DFT results

compound & space group & functional & volume [Å³/atom] \\
\hline
rhombohedral Mg6B14O30S & R3, no. 146 & r²SCAN & 9 \\